Computed values

According to r2SCAN on HSE06 geometries, magnesium at the gallium position paired with iron at the gallium position in wurtzite gallium mononitride (charge 0, spin 2, about Cs symmetry, nucleus: Ga with 4 N at 1.94 to 1.96 Å, 3.21 Å from the atom with the most spin, mean of 2 alike) has a quadrupole coupling eQVzz/h of ⁶⁹Ga of 7.74 MHz and a net spin on the atom (in its Voronoi cell) of 0.013 electrons.